* NbOBr2 [C2]: r2SCAN+rVV10 elastic constant (C44) 23.4 GPa, elastic constant (C55) 18.4 GPa, elastic constant (C66) 12.8 GPa, elastic constant (C15) -4.0 GPa, elastic constant (C25) -0.8 GPa, elastic constant (C35) -15.5 GPa
* UH4C8O6 [P-1]: r2SCAN+rVV10 elastic constant (C11) 44.4 GPa, elastic constant (C12) 20.0 GPa, elastic constant (C13) 36.6 GPa, elastic constant (C22) 29.8 GPa, elastic constant (C23) 35.6 GPa, elastic constant (C33) 73.7 GPa
* LaRh6Ge4 [P-6m2]: r2SCAN meta-GGA elastic constant (C11) 296 GPa, elastic constant (C12) 128 GPa, elastic constant (C13) 147 GPa, elastic constant (C33) 272 GPa, elastic constant (C44) 92.0 GPa
* NiBr2 [R-3m]: r2SCAN+U+rVV10 elastic constant (C11) 91.0 GPa, elastic constant (C12) 25.2 GPa, elastic constant (C13) 8.7 GPa, elastic constant (C33) 29.3 GPa, elastic constant (C44) 6.9 GPa, elastic constant (C14) -1.9 GPa
* 2-MnP4: r2SCAN meta-GGA elastic constant (C45) 3.7 GPa, elastic constant (C46) 8.5 GPa, elastic constant (C56) -2.5 GPa
* CaYPd4In2 [P-6m2]: r2SCAN meta-GGA elastic constant (C11) 148 GPa, elastic constant (C12) 82.3 GPa, elastic constant (C13) 57.8 GPa, elastic constant (C33) 110 GPa, elastic constant (C44) 30.3 GPa
* La2Co2Si [C2/c]: r2SCAN meta-GGA elastic constant (C46) 7.6 GPa
* Mg2Ni7 [C2/m]: r2SCAN meta-GGA elastic constant (C44) 60.4 GPa, elastic constant (C55) 70.1 GPa, elastic constant (C66) 70.9 GPa, elastic constant (C15) -20.3 GPa, elastic constant (C25) 11.9 GPa, elastic constant (C35) -12.0 GPa